formula & space group & case & experiment & method & remark & electron-phonon resistivity at 300 K [micro-ohm cm] \\
\hline
rhombohedral SrZn & No. 166 & - & - & DFT-r2SCAN & - & 29.8 \\
orthorhombic Ge₄TiV & No. 22 & - & - & DFT-r2SCAN & - & 27.1 \\
tetragonal GaTiZn₂ & No. 123 & on the lattice of VZn2Ga & - & DFT-r2SCAN & - & 8.6 \\
rhombohedral AsCTi₂ & No. 160 & - & - & DFT-PBEsol & - & 24.9 \\
cubic CoPdSi & No. 216 & - & - & DFT-PBEsol & - & 5.5 \\
Y3RhAl3Ge2 & P-62m & - & - & DFT-r2SCAN & - & 42.8 \\
hexagonal CMoNNb & No. 187 & - & - & DFT-r2SCAN & - & 72.4 \\
NbTa2Mo3 & Cmm2 & - & - & DFT-PBEsol & - & 8.8 \\
cubic CaGaSrZn & No. 216 & - & - & DFT-PBEsol & - & 36.4 \\
rhombohedral Mo₂Zr₃ & No. 166 & on the lattice of Ti3Mo2 & - & DFT-r2SCAN & - & 30.6 \\
tetragonal AsInPt₅ & No. 123 & - & - & DFT-r2SCAN & - & 15.2 \\
LaPtPdAu & Pmmm & - & - & DFT-PBEsol & - & 12.8 \\
PtAl6Ge2 & P-62m & - & - & DFT-PBEsol & - & 24.1 \\
palladium & - & - & resistivity = 11 μΩ cm (bulk) & DFT-PBEsol & - & 8.0 \\
ZrTi2N3 & P-6m2 & - & - & DFT-r2SCAN & doubtful & 23.0 \\
tetragonal MgRh₃Zr₂ & No. 123 & on the lattice of MgTi2Rh3 & - & DFT-PBEsol & - & 34.1 \\
hexagonal C₂MoTa & No. 194 & - & - & DFT-r2SCAN & - & 40.0 \\
cubic PtSi₂ & No. 225 & - & - & DFT-r2SCAN & - & 21.8 \\
tetragonal LaRu₂Si₂Y & No. 99 & - & - & DFT-PBEsol & - & 63.9 \\
tetragonal As₂CaRu₂ & No. 139 & - & - & DFT-r2SCAN & - & 22.1 \\
cubic CuMo₆Pt & No. 200 & - & - & DFT-PBEsol & - & 36.4 \\
rhombohedral GeNb₃Ta₂ & No. 166 & - & - & DFT-PBEsol & - & 54.9 \\
orthorhombic AuSrZn & No. 74 & on the lattice of SrRhZn & - & DFT-r2SCAN & - & 18.8 \\
ScZrRuCu & F-43m & on the lattice of ScZrRuIr & - & DFT-PBEsol & - & 22.0 \\